Calculated properties

Within PBEsol, an anatase-phase TiO2/SiO2 superlattice with (001) interfaces (5 then 1 cation planes, unstressed, s.g. I-4m2, ideal-anatase setting with a ≤ b, monodomain, 0 K, at constant strain) (remark: the same calculation in r2SCAN+rVV10 missed its lab check; functionals give different space groups) is found to have a Tr(ε_static)/3 of 32.0, a static permittivity ε⊥ perpendicular to the layers of 19.4, a total (electronic + ionic) dielectric constant along a of 38.4, a static permittivity εb of 38.4 and a c-axis static κ of 19.4.
The etch step *GeF3 + HF(g) → *GeF3-F + H (on 1 O) (HF splitting its H-F bond; once the site has reacted with 3 HF) on bare (110)-oriented rutile GeO2 surface (A_cell = 1.07 nm²) was studied in rev-vdW-DF2//r2SCAN+rVV10 (remark: not checked against measurements; sensitive to the slab's thickness), where its adsorption energy of the pre-reaction complex (negative if exothermic) equals -0.45 eV and its E(product) − E(separated reactants) equals -1.06 eV.
GaMe3 adsorbed on GaN(0001), with H on three in four of the top Ga atoms (coverage 0.95 per nm², reacted: split into GaC2H6 (on H) and CH3 (on Ga), 1 Ga-C bond opened) was studied in ωB97M-V//r2SCAN+rVV10 (remark: not checked against measurements; the slab has an unscreened polarization field; other products may be lower), where its reactive chemisorption energy, gas-phase reference (negative = exothermic) equals -1.96 eV.
Within r²SCAN, a vacant N site near the interface of SiO2 on both polar faces of GaN (3.2 Å into the GaN from interface 2 (N-face (000-1) GaN against SiO2), site bonded to 4 Ga) (remark: one site in one model; a metastable level in HSE06; the same calculation in HSE06 missed its lab check) is found to have a trap energy ET − EV for the 0/-1 transition, with respect to the GaN valence band of 2.33 eV.
An N atom (in C4H13N2Si; bonded to 2 C and Si, and to Hf of the surface) of the adsorbed product of the step O-H* + SiH(NMe2)3 → O-SiH(NMe2)2* + HNMe2 on hydroxylated monoclinic HfO2(-111) slab carrying 2.3 terminal OH groups, 2.3 bridging OH groups and 2.3 H2O molecules per square nanometer of surface (θ = 0.76 nm⁻²) was studied in PBEsol ΔSCF on r2SCAN+rVV10 geometries (remark: not checked against measurements; the product may have lower forms), where its chemical shift ΔEb of the N 1s core level relative to N with 2 C and one Si as bonded neighbours in an isolated HSi(NMe2)3 molecule equals -0.15 eV.
Within r²SCAN, an In atom (neighbours O at 2.07, 2.15, 2.17 and 2.28 Å; H at 1.80 Å; nearest metal Ga at 2.95 Å; 1.8 Å from the defect) at an O vacancy holding one H (charge 0; as H on metal; the missing O was bonded to 1 In and 2 Ga; nearest metals Ga at 1.7 Å, In at 1.9 Å, Ga at 2.3 Å, Ga at 3.3 Å and In at 3.4 Å) in indium gallium oxide (amorphous, 1 In per 5 Ga) (remark: a learned potential made the glass; this form is never the stable one in HSE06) is found to have a s-like net spin within the atom's PAW radius of -0.012 electrons, a p spin population ρp inside the atom's PAW sphere of 0.024 electrons and a l = 2 spin population in the atom's PAW augmentation sphere of 0.019 electrons.
The band of the rock of CH3 bonded to C (mixed with the skeletal bend at Mo bonded to three N and Si; skeletal bend at C bonded to three C and N; the 4th highest in wavenumber of 5 such; one mode per cell) at the reacting site after the step Si-H* + Mo(NtBu)2(NMe2)2 → Si-Mo(NtBu)2(NMe2)* + HNMe2 on Si(100)-(2×1):H with one H bonded to each Si of every dimer (1.2 nm² per periodic cell) was studied in PBEsol (remark: not checked against measurements; the product may have lower forms), where its per-cell infrared absorption intensity for light polarized normal to the surface equals 0.1 km/mol.
gaseous SiF3(NEt2) (name: (diethylamino)trifluorosilane) was studied in binary-encounter-Bethe (BEB) theory on G0W0 levels//ωB97X-D3(BJ) (remark: not checked against measurements), where its total electron-impact ionization cross section at 10 eV equals 0.0504 Å², its total electron-impact ionization cross section at 12 eV equals 0.288 Å², its total electron-impact ionization cross section at 15 eV equals 1.19 Å², its total electron-impact ionization cross section at 20 eV equals 4.61 Å², its total electron-impact ionization cross section at 30 eV equals 10.8 Å² and its total electron-impact ionization cross section at 50 eV equals 16.6 Å².
Within r²SCAN, an isolated [111] nanowire with a diameter of 0.87 nm, made of OsSi [Pm-3m, No. 221] (Os12Si12 per period, 24 atoms in total) (remark: not checked against measurements) is found to have an energy ΔE above the bulk crystalline phase (T = 0 K) of 0.869 eV per atom and a surface excess energy based on nominal area at 0 K of 2.39 J m⁻².
Within RPBE, a Si dangling bond back-bonded to three O atoms near the SiO2/Si(001) interface (3.1 Å into the amorphous SiO2 from interface 1, total charge 0, reaction: Si• + HF → Si-F + H) (remark: one path at one site in one model; the products have a lower arrangement; not checked against measurements) is found to have a final-state energy on the reaction path, measured from the unreacted neutral dangling bond and isolated HF of -0.68 eV.
Within transition-state theory on HSE06//r2SCAN+rVV10 with r2SCAN+rVV10's prefactor, the Rh adatom on single-layer 1T-PtSe2 (remark: the same calculation in r2SCAN+rVV10 missed its lab check on barriers) is found to have an adatom hop rate per path along the easy diffusion direction at 25 °C of 900000 s⁻¹, an adatom hop rate per path along the easy diffusion direction at 100 °C of 2e+07 s⁻¹, an adatom hop rate per path along the easy diffusion direction at 250 °C of 6.8e+08 s⁻¹ and an adatom hop rate per path along the easy diffusion direction at 400 °C of 4.8e+09 s⁻¹.
Within ωB97X-D3(BJ), the transition state of the gas-phase ligand exchange Rh(EtCp)(cod) + AlH3 → RhH(cod) + AlH2(EtCp) (singlet path, step 1 of 2; cod: 1,5-cyclooctadiene) is found to have an aluminum–carbon distance for the bond that the reaction forms of 2.30 Å and a Mayer bond order (MBO) of the Al–C bond created during the reaction of 0.47.
Within harmonic transition-state theory on rev-vdW-DF2, the dissociation of Ru(acac)3* into Ru(acac)2* and acac* on Ru(0001) with 5.0 preadsorbed O atoms per nm² (1.59 nm² cell, acac: acetylacetonate) (remark: this method missed its lab check on clean surfaces' barriers; the barrier may be far too high, as the path may not begin at the reactant's lowest pose; any barrier to entering the layer is left out; DFT didn't follow the whole path; may be too fast, as any rise to the separated fragments isn't counted) is found to have a common logarithm of the reaction probability per surface collision from the gas phase at 300 °C, layer blocking not included of 0.0.
Within RPBE//rev-vdW-DF2, SiClI* → SiCl* + I* on the Si/Ti-terminated C54-TiSi2(131) surface (lattice parameters a < b < c) (remark: not checked against measurements) is found to have a surface reaction energy ΔE, each adsorbate in its own cell of -0.23 eV.
The band of the N-H stretch of hydrogen-bonded NH bonded to two Si (the higher in wavenumber of 2 such; one mode per cell) at the reacting site after the step N-H* + SiCl4 → N-SiCl3* + HCl on β-phase Si3N4 (0001) surface with areal densities of 6.0 NH2/nm² and 6.0 NH/nm² (1.5 nm² per periodic cell) was studied in PBEsol (remark: not checked against measurements; the product may have lower forms; rough, from few k-points), where its IR intensity per cell summed over both in-plane directions equals 540 km/mol.
Within rev-vdW-DF2, Mn diffusion along the coherent interface of Cu(111) with two sheets of h-BN (1:1 surface unit cells, twist angle 0°, in-plane strain in BN of 0.7% and 0.7%) (remark: the same calculation in r2SCAN missed its lab check; an idealized interface) is found to have an excess energy of Mn on a substitutional site over the most favorable Mn configuration there of 0.00 eV, a ΔE(Mn_Cu–V_Cu) vs. the lowest-energy Mn configuration there of 0.82 eV and a relative energy of the Mn interstitial or interstitialcy, referenced to the most stable Mn state there of 1.21 eV.